First-principles data

## amorphous In-Ga-Zn-O (In:Ga:Zn = 4:2:3), O atom (bonded to 3 In and 1 Zn; 2.78 Å from the defect) at an O vacancy (charge 0; the missing O was bonded to 2 In and 1 Ga; nearest metals Ga at 1.6 Å, In at 1.8 Å, In at 1.9 Å, In at 3.1 Å and Ga at 3.3 Å)
HSE06 on r2SCAN geometries results
remark: such values missed their lab check; a learned potential made the glass
¹⁷O quadrupole coupling constant (C_Q): -2.52 MHz

## Si0.5Ge0.5(100)-(2×1), with one H on each dimer atom, reaction Ge-H* + SiH3Me → Ge-SiH2Me* + H2 (SiH3Me = methylsilane), 1.22 nm² cell
r2SCAN+rVV10 results
remark: one random arrangement of the alloy
H-H separation at the saddle point (bond formed in the reaction): 0.81 Å
dTS(Si–Ge) of the bond formed in the reaction: 3.80 Å
Ge–H separation at the saddle point for the bond that breaks: 2.32 Å
Si–H separation at the saddle point for the bond that breaks: 2.03 Å
lower bound on the imaginary frequency along the reaction coordinate at the transition state: 334 cm-1